DFT results

BN [F-43m], O on N's site next to a vacancy of N, charge +1, spin 1/2, about Cs symmetry, nucleus: N with 4 B at 1.54 to 1.56 Å, 2.54 Å from the atom with the most spin, mean of 2 alike / PBEsol on HSE06 geometries (remark: this charge is never the stable one) / isotropic hyperfine parameter A_iso of ¹⁴N: 11.7 MHz / ¹⁴N anisotropic hyperfine constant b (A∥ = a + 2b): 1.97 MHz / spin-up minus spin-down electron count in the atom's Voronoi cell: 0.033 electrons
ditantalum nitride [P-31m], hafnium diffusion by exchange with a vacancy, occupying the Ta lattice site, associated with a missing Ta atom / optB86b-vdW on r2SCAN geometries (remark: not checked against measurements; activation energies built on it missed their lab check) / migration energy in the (001) plane: 3.58 eV / upper bound on the barrier to 3D long-range migration, E_m: 4.24 eV / highest saddle-point energy for solute jumps, relative to the most stable solute–vacancy pair: 3.49 eV
hydroxylated α-Al2O3(0001), with 15.3 bridging OH per nm², Br atom (in AlBr; bonded to Al) of the adsorbed product of the step O-H* + O-AlBr2* → (O)2AlBr* + HBr (earlier: AlBr3 monomer binds at O-H and loses Br as HBr), coverage 0.73 per nm² / r2SCAN+rVV10 (remark: the product may have lower forms) / bromine–aluminum bond length: 2.30 Å / vertical distance above the highest heavy atom of the adsorbate-free surface: 2.9 Å
low-quartz SiO2(0001) with 9.7 geminal silanol groups per square nanometre, one impact of a neutral 25 eV Ar atom, incident along the normal, aimed at a point 0.1 Å from the highest Si atom, on a line that passes 1.36 Å from O at the top and 1.42 Å from O 0.2 Å below the top, slab at 0 K, at the moment of the greatest force on the projectile / r2SCAN+rVV10 on r2SCAN geometries (remark: not checked against measurements; one trajectory, not a mean) / E_pot − E_pot(slab at rest, projectile at ∞): 10.72 eV
cubic diamond (carbon), beryllium-vacancy complex (Be(C)–V(C)), spin magnetic moments of 1 and 2 μB in charge states -1 and -2, respectively / r2SCAN (remark: such energies were too low in their lab check) / vertical emission energy for radiative electron capture at charge state -1: 1.92 eV / vertical defect-to-conduction-band transition energy, initial charge -2: 2.13 eV / photon energy of vertical emission on hole capture at charge -2, if radiative: 2.23 eV / vertical absorption energy for exciting a valence band electron to the defect at charge -1: 2.44 eV
InAlP2 (P-4m2) at a substitutional Be doping level of 1.4×10²¹/cm³ (12.5% of In positions), ordered alloy, neutral dopants in a periodic supercell, undoped r2SCAN lattice parameters, without SOC / HSE06 on r2SCAN geometries (remark: not checked against measurements) / p/N_A: 1 / computed host E_g without dopants: 2.266 eV
interstitial H near the interface of Al2O3 on cation-terminated In0.5Ga0.5As(001), 0.1 Å into the amorphous Al2O3 from interface 1, the upper cation-terminated (001) face of In0.5Ga0.5As against Al2O3, bonded to 1 O at charge +1, bonded to 1 O at charge -1 / TASK (remark: one site in one model; one charge is only metastable; the H stays a proton, with its electrons on the stack's own atoms; the same calculation in HSE06 missed its lab check) / defect transition level (0/-1) above E_V of In0.5Ga0.5As: 0.84 eV
hexagonal lanthanum oxide [P-3m1], zinc incorporated on the lanthanum sublattice (Zn(La)), charge -2, spin 1/2, about Cs symmetry, nucleus: La with 7 O at 2.38 to 2.74 Å, 5.51 Å from the atom with the most spin, mean of 2 alike / PBEsol on HSE06 geometries (remark: this charge is never the stable one) / spin-up minus spin-down electron count in the atom's Voronoi cell: 0.005 electrons